Calculated properties

DFT-HSE06 run on cubic Mg4Se3O in P-43m finished: density = 3.349 g/cm³, mean distance to the nearest neighbour = 2.247 Å, lattice constant a = 5.578 Å, mean distance from the Se site to its 4 nearest neighbours = 2.555 Å